formula & space group & method & remark & energy of mixing from La2CoPdC and La2CoAuC in the P4/mmm structure [meV/atom] \\
\hline
AuPdCo2La4C2 & I4/mmm & PET-OMat-S (machine-learned potential) & doubtful: the cell and its end members may not have kept one structure & 0.328 \\